| Formula | Space group | Case | Method | Remark | Highest zone-center phonon [cm⁻¹] |
|---|---|---|---|---|---|
| CaNiMnGe2 | I-4m2 | - | DFT-PBEsol | without LO-TO splitting | 291 |
| BaAgZn2Ga | Imm2 | at 2 GPa | DFT-r2SCAN | without LO-TO splitting | 182 |
| TaPd | P4/mmm | - | DFT-HSE06 | without LO-TO splitting | 178 |
| CdZn5O6 | Pmm2 | - | DFT-PBEsol | without LO-TO splitting | 533 |